First-principles data

With PBEsol+SOC, we obtain for ThNiSi in I41md a relative increase in electrical resistivity with temperature at 300 K of 0.36 % per K, an electrical resistivity at 77 K of 17 uOhm cm, a 8 nm wire resistivity at 300 K along the best of three axes of 100 uOhm cm, a 300 K current-weighted mean free path of conduction electrons of 2.0 nm, a Drude lifetime τ_D at T = 300 K of 6.3 fs and an electronic part of the thermal conductivity at 300 K derived from the electrical resistivity via the W–F law of 7.8 W/mK.
Calculations on holes in ordered Mg0.125Cd0.875Te in F-43m with PBEsol on HSE06 bands+SOC yield a maximum phonon energy of 31 meV.